## HgPb2Br4 (C2/m)
PBEsol results
frequency of the lowest Γ-point optical mode (negative values denote imaginary frequencies): 16.62 cm⁻¹